Calculated properties

Crystal & System & Theory & Remark & Mean H-Ni ICOHP (added H bonded to 1 Al and 1 Ni) [eV] & Mean H-Ni bond order ICOBI (added H bonded to 1 Al and 1 Ni) & Mean H-Al ICOHP (added H bonded to 1 Al and 1 Ni) [eV] & Mean H-Al bond order ICOBI (added H bonded to 1 Al and 1 Ni) \\
\hline
clean NiAl(110) surface after uptake of 17.3 H atoms/nm² & 0.92 nm² cell & r2SCAN+rVV10 & from a provisional projection & -1.66 & 0.23 & -2.98 & 0.38 \\